DFT results

crystal	system	method	remark	initial mean ICOHP of intact Al–Al backbonds, surface Al later bonded to 1 added F [eV]	final-state average ICOHP of the unbroken back bonds to Al of surface Al atoms having 1 added F neighbors [eV]
initially bare Al(100), after adsorbing 9.4 F per nm²	1.27 nm² cell	r2SCAN+rVV10	a rebuilt layer, which a real surface needn't reach; from a provisional projection	-1.99	-2.12